Computed values

[DFT (r2SCAN)] FeRuOs4 [P-6m2]: net magnetic moment = 0.00 μB per atom
[r2SCAN+rVV10] LuPtZn [Pnma]: formation energy = -1.03 eV per atom
[DFT (r2SCAN)] AlPaTiO6 [P312]: density = 6.54 g/cm³, energy above competing phases = 14 meV/atom, cohesive energy = 7.03 eV/atom
[hybrid DFT (HSE06)] RaPb2F6 [I4/mmm]: formation energy = -2.89 eV per atom